Computed values

compound & space group & case & functional & remark & result \\
\hline
tetragonal SmNi4Sn2 & I4/mcm & - & MACE-MPA-0 (machine-learned potential) & - & lowest zone-center optical phonon frequency (negative if imaginary) 61.77 cm-1 \\
trigonal Hf2Zr3N4 & P-3m1 & - & SevenNet-l3i5 (machine-learned potential) & - & volume per atom 13 A^3/atom \\
monoclinic Sn2S2SeTe & Pm & - & rev-vdW-DF2 & - & ΔEf -0.3 eV/atom \\
orthorhombic NaLi2AgI4 & Aem2 & - & r2SCAN & - & Hill shear modulus 3.88 GPa; isotropic Young's modulus in the Voigt–Reuss–Hill (VRH) scheme 10.79 GPa; isotropic Poisson ratio (VRH) 0.391; longitudinal sound velocity vl (polycrystalline) 2.405 km/s; polycrystalline transverse sound velocity 1.017 km/s; Debye temperature derived from elastic moduli 103.6 K \\
tetragonal Y2Pt2Bi(100) slab & P4/mbm & 7.9 Å slab & HSE03+SOC & - & calculated energy band gap 0.0 eV \\
orthorhombic CsKSiF2Br2Cl2 & F222 & - & PBEsol & - & average ε∞ 2.640; mean long-wavelength refractive index 1.625 \\
monoclinic Sr2Na4Se3S & Cm & - & r2SCAN & - & hole effective mass mh* harmonically averaged over directions 0.801 mₑ; excess enthalpy over a mechanical mixture of P-3m1 SrNa2S2 and P-3m1 SrNa2Se2 4.143 meV per atom \\
Ru5Co & P-3m1 & - & PBEsol & - & density of states within about 0.4 eV of the Fermi energy 0.930 states/eV per atom; spin polarisation near the Fermi level -4.09 %; highest spin magnetic moment among all atomic sites 1.132 Bohr magnetons \\
tetragonal K2NiBr5 & P4/mmm & - & r2SCAN+rVV10 & doubtful: the cell's symmetry or starting geometry may have kept it from a lower structure & density of states within about 0.4 eV of the Fermi energy 0.201 states/eV per atom; spin polarisation near the Fermi level 34.62 %; highest spin magnetic moment among all atomic sites 0.284 Bohr magnetons \\
rhombohedral Ti2ZrS3Se3 & R3 & - & HSE12 & - & calculated energy band gap 0.8 eV \\
tetragonal Sc5Sb4Te(001) slab & I4/m & 11.6 Å slab & r2SCAN & - & surface formation energy 0.5 J m-2 \\
monoclinic Zr2Ta2WC5 & Cm & Al substitutional on Zr (site 2 of 2), substituted fraction x = 1/6 & PBEsol & - & substitution energy 2.9 eV \\
RaNa2SiS4 & I-42m & - & MS-B86bl & - & optical transition energy (median) 7.276 eV \\
trigonal InGa2AlP4(11-20) slab & P3m1 & 5.9 Å slab & HSE06 & - & calculated energy band gap 1.8 eV \\
orthorhombic AuAg5In2 & Pbam & Cd substitutional on Ag (site 3 of 3), substituted fraction x = 1/20 & HSE06 & - & density of states within about 0.4 eV of the Fermi energy 0.246 states/eV per atom \\
hexagonal ZrCrAlC(11-20) slab & P-6m2 & 7.7 Å slab & BLYP & doubtful & density of states within about 0.2 eV of the Fermi energy 0.657 states/eV per atom; spin polarisation near the Fermi level 6.88 %; highest spin magnetic moment among all atomic sites 1.886 Bohr magnetons \\